First-principles data

When Bi<sub>2</sub>Pb<sub>2</sub>O<sub>4</sub>Te (I4/mmm, no. 139) is calculated with r²SCAN+rVV10, the formation energy is -1.13 eV/atom.
We ran DFT (r2SCAN) on PtMgPr (P-62m, no. 189) and found that its formation energy is -0.93 eV/atom.